Crystal  Case  Method  Remark  Result
interstitial H in amorphous Ga-Zn-O with an Ga/Zn atomic ratio of 2/1  168-atom cell, configuration 7  HSE06 (relaxed in HSE06) + transition-state theory with r2SCAN prefactors  a learned potential made the glass; the activation energy is too high, to judge by measurements  log10 of the defect diffusion coefficient in cm²/s at 100 °C, with the Fermi level at the CBM and trapping at charge -1 -15.6; log10 of the defect diffusion coefficient in cm²/s at 200 °C, with the Fermi level at the CBM and trapping at charge -1 -12.9; log10 of the defect diffusion coefficient in cm²/s at 300 °C, with the Fermi level at the CBM and trapping at charge -1 -11.1; log10 of the defect diffusion coefficient in cm²/s at 400 °C, with the Fermi level at the CBM and trapping at charge -1 -9.8
oxygen vacancy in amorphous mixed In–Ga oxide, metal ratio In:Ga = 1:5  180-atom cell, configuration 6  HSE06 (relaxed in HSE06) + transition-state theory with r2SCAN prefactors  a learned potential made the glass; not checked against measurements; corrected for the glass's own relaxation  log10 of the defect diffusion coefficient in cm²/s at 100 °C, with the Fermi level at the CBM and trapping at charge 0 -33.6; log10 of the defect diffusion coefficient in cm²/s at 200 °C, with the Fermi level at the CBM and trapping at charge 0 -26.6; log10 of the defect diffusion coefficient in cm²/s at 300 °C, with the Fermi level at the CBM and trapping at charge 0 -22.0